Simulation summary

InGaZnO4 with an amorphous structure, O atom (bonded to 1 Ga and 2 Zn; 2.86 Å from the defect) at an O vacancy holding one H (charge -1; as H on metal; the missing O was bonded to 1 In, 1 Ga and 1 Zn; nearest metals Ga at 1.4 Å, In at 1.7 Å, Zn at 2.2 Å, Zn at 3.3 Å and In at 3.5 Å) by r²SCAN (remark: not checked against measurements; a learned potential made the glass; metals trap two of the electrons, and in HSE06 such forms are almost never as stable as charge +1; without the cell's charged background, about 0.2 eV higher per unit of positive charge; with the core hole its sign may differ) → O 1s binding energy shift without final-state effects, relative to the O average in the defect-free film -0.20 eV, initial-state O 1s core-level binding energy shift relative to the same atom in the defect-free structure 0.01 eV